crystal  space group  functional  remark  result
Sr2RuH6  Fm-3m, cubic  DD-r2SCANH with spin-orbit coupling  -  lowest direct band-to-band transition energy minus band gap in DD-r2SCANH 0.07 eV
ScTaN2  I41/amd, tetragonal  r²SCAN  -  density 9.80 g/cm3; cohesive energy Ec 7.09 eV per atom; N(EF) 0.255 per eV per atom
ScF2  P-3m1  r2SCAN+rVV10  the magnetic order is undecided  maximum local moment m_max 0.56 Bohr magnetons; saturation magnetic polarisation Js 0.00 T; absolute value of the spin polarization at EF 0.0 %; E(lowest non-FM order) − E(FM) -2 meV per magnetic atom
SnGeSe2  R3m  r²SCAN  -  calculated Eg^dir 0.45 eV
ScAsTe  P4/nmm, tetragonal  the learned potential PET-MAD, at its own relaxed structure and not DFT's  -  MLIP-relaxed volume 22.08 Å³/atom; formation energy ΔEf with structures relaxed and evaluated by a machine-learned interatomic potential -1.106 eV per atom; formation energy with respect to competing phases, with relaxations and energies from the same ML interatomic potential 61 meV/atom
Hf2V2AlC2N  P63/mmc, hexagonal  r²SCAN  -  E_f -1.0 eV per atom
ZrCuGe  Pnma, orthorhombic  r²SCAN  -  atomic volume 16 Å³/atom
La3Rh4Ge16  I4/mmm, tetragonal  r²SCAN  -  density 7.21 g/cm3; formation energy with respect to competing phases 119 meV/atom; cohesive energy Ec 4.61 eV per atom; N(EF) 0.39 per eV per atom